First-principles data

- CsCl-type MnPd, -2.4% biaxial strain in the (001) plane: WC (remark: not the ground state) orbital moment m_orb of the most strongly magnetic element 0.017 Bohr magnetons, average of the two in-plane principal stresses (tension taken as positive) 0.760 GPa
- tetragonal FePt3 (space group I4/mmm, no. 139), -1.5% biaxial strain in the (001) plane: LDA orbital moment m_orb of the most strongly magnetic element 0.089 Bohr magnetons, E_strain 7.066 meV atom⁻¹, average of the two in-plane principal stresses (tension taken as positive) -5.415 GPa